First-principles data

Crystal & Symmetry & System & Functional & Remark & Result \\
\hline
PbNa$_2$GeO$_4$ & I222 & - & PBEsol & - & hole mass (harmonic mean over directions) 1.060 m_e \\
C$_{20}$H$_{28}$Se$_4$ & P$\bar{1}$ & constrained to the C$_{20}$H$_{28}$S$_4$ lattice & rVV10 & doubtful: the cell isn't fully relaxed & hole mass (harmonic mean over directions) 1.132 m_e \\
ordered Rb$_{0.5}$K$_{0.5}$PbP & P3m1 & - & MGGAC & - & hole mass (harmonic mean over directions) 0.575 m_e \\
CaPb$_2$Te$_3$ & Immm & - & GLLB-SC & - & hole mass (harmonic mean over directions) 0.205 m_e \\
GeSe$_2$ & I$\bar{4}$2d & (001) in-plane biaxial strain of +2.4%, no out-of-plane cell relaxation & r2SCAN & - & hole mass (harmonic mean over directions) 0.550 m_e; energy relative to the unstrained cell 3.530 meV/atom; mean in-plane stress, positive in tension 0.787 GPa \\
BaHfSb$_2$O$_8$ & C2/m & - & PBEsol & doubtful & hole mass (harmonic mean over directions) 3.192 m_e \\
BaNb$_2$O$_6$ & Pmma & (010) in-plane biaxial strain of -1.6% & EV93 & doubtful & hole mass (harmonic mean over directions) 2.215 m_e \\
C$_4$H$_{10}$Se & P1 & constrained to the C$_4$H$_{10}$S lattice & MS-PBEl & - & hole mass (harmonic mean over directions) 3.388 m_e \\
3R-LaCuO$_2$ & - & - & vdW-DF & doubtful & hole mass (harmonic mean over directions) 2.181 m_e \\
Rb$_2$KAu$_3$Bi$_2$ & R$\bar{3}$m & - & r2SCAN & - & hole mass (harmonic mean over directions) 0.433 m_e \\
ordered Cu$_2$CaSi$_{0.5}$Ge$_{0.5}$S$_4$ & Amm2 & - & PBEsol & - & hole mass (harmonic mean over directions) 0.758 m_e \\
CsAsCl$_6$ & F$\bar{4}$3m & constrained to the CsVCl$_6$ lattice & MS-B86bl & doubtful & hole mass (harmonic mean over directions) 5.591 m_e \\
VCoSi & F$\bar{4}$3m & - & r2SCAN & doubtful & hole mass (harmonic mean over directions) 0.727 m_e \\
Zn$_4$O$_3$S & I$\bar{4}$2m & - & TASK & - & hole mass (harmonic mean over directions) 0.751 m_e \\
ZnSb$_2$O$_6$ & C2/m & at p = 20 GPa & PBEsol & doubtful & hole mass (harmonic mean over directions) 1.132 m_e \\
TiSnZrS$_3$Se$_3$ & R3 & - & r2SCAN+D3(BJ) & - & hole mass (harmonic mean over directions) 0.325 m_e \\
SrHfS$_3$ & I4/mcm & - & PBEsol & doubtful & hole mass (harmonic mean over directions) 0.305 m_e \\
CH2ClI & Pna21 & at 4 GPa & PBEsol+D3(BJ) & - & hole mass (harmonic mean over directions) 1.325 m_e \\
MgCdSnPbS$_4$ & I$\bar{4}$ & - & r2SCAN & - & hole mass (harmonic mean over directions) 0.765 m_e \\
XeC$_2$O$_4$F$_2$ & C2/m & - & SCAN+rVV10 & doubtful & hole mass (harmonic mean over directions) 4.843 m_e \\
Rb$_2$SBr$_4$ & I4/mmm & - & r2SCAN & doubtful: two programs disagree under PBEsol & hole mass (harmonic mean over directions) 6.660 m_e \\
Sr$_2$Ta$_2$O$_7$ & Cmc2$_1$ & (001) in-plane biaxial strain of +3%, no out-of-plane cell relaxation & r2SCAN & doubtful & hole mass (harmonic mean over directions) 2.654 m_e \\
Mg$_6$Cd$_2$Zn$_4$Te$_3$Se$_9$ & Pm & - & PBEsol+D3(BJ) & - & hole mass (harmonic mean over directions) 0.346 m_e \\
Pb$_4$H$_6$Cl$_{10}$Si$_4$ & P$\bar{1}$ & - & r2SCAN+D3(BJ) & doubtful & hole mass (harmonic mean over directions) 5.287 m_e \\